r2SCAN-L run on FeSn2TaO8 [Immm] (remark: not the ground state) finished: largest local magnetic moment (spin contribution) = 4.031 μB
r2SCAN meta-GGA run on EuHCl [P4/nmm], +0.5% [110] uniaxial strain finished: largest local magnetic moment (spin contribution) = 6.805 μB, E_strained − E_unstrained = 0.106 meV per atom, σ_uniaxial (tensile > 0) = 0.364 GPa
HSE06 hybrid DFT run on VCrRbCl6 [P-31c], +0.5% equibiaxial strain in (0001) finished: largest local magnetic moment (spin contribution) = 3.004 μB, E_strained − E_unstrained = 0.165 meV per atom, average of the two in-plane principal stresses (tension taken as positive) = 0.250 GPa
HSE06 hybrid DFT run on RhLi2Cs2O4 [Immm] finished: largest local magnetic moment (spin contribution) = 0.626 μB
HSE06 hybrid DFT run on Dy2O3 [P-3m1] finished: largest local magnetic moment (spin contribution) = 4.913 μB
mBJ run on Nb2CuO6 [C2/m] (remark: not the ground state) finished: largest local magnetic moment (spin contribution) = 0.832 μB
HSE06 hybrid DFT run on Sr2LaFe3O9 [P-3m1], +1% biaxial strain in the (0001) plane, other dimensions held finished: largest local magnetic moment (spin contribution) = 3.906 μB; vs measured: unstrained Sr2LaFe3O9 (phase not stated): ordered moment 2.8 μB (for Fe, Fe5+ site, charge-ordered state, approximate, neutron diffraction)
B1WC run on MnO [Cm] finished: largest local magnetic moment (spin contribution) = 4.376 μB; vs measured: MnO (Fm-3m): ordered moment 5 μB (for Mn, neutron diffraction)
rVV10 run on β-O finished: largest local magnetic moment (spin contribution) = 0.646 μB, energy relative to the C2/m phase = 8.25 meV per atom
HSE06 hybrid DFT run on Ni2Fr2Br3Cl3 [R-3m], in the Fr2Pd2Br3Cl3 lattice finished: largest local magnetic moment (spin contribution) = 1.748 μB
HSEsol run on MnCuIn2S4 [Amm2] finished: largest local magnetic moment (spin contribution) = 4.252 μB
r2SCAN+rVV10 run on LaCrCl2F4 [I4/mmm], +1% biaxial strain in the (001) plane finished: largest local magnetic moment (spin contribution) = 2.546 μB, orbital contribution to the magnetic moment of the most magnetic element = -0.030 μB, E_strained − E_unstrained = 2.783 meV per atom, average of the two in-plane principal stresses (tension taken as positive) = 1.906 GPa